Compound  Method  Result
Ru (101̄2) GB with V_Ru (loose site)  r2SCAN  mean segregation energy ΔE_seg per point defect -0.39 eV; GB expansion eGB 0.901 Å; specific resistance AR 0.832 fΩ m²
Σ9(114) grain boundary in Mo, second form, with its roomy atom taken out and its tight atom taken out  r2SCAN  mean segregation energy ΔE_seg per point defect -3.16 eV; grain boundary energy 2.202 J/m²; GB expansion eGB 0.323 Å